Within DFT (PBEsol), TaPtGa (F4̄3m) is found to have a V/N of 18 Å^3/atom. Within r2SCAN meta-GGA, AgAuSe (C2/m) is found to have a V/N of 22 Å^3/atom.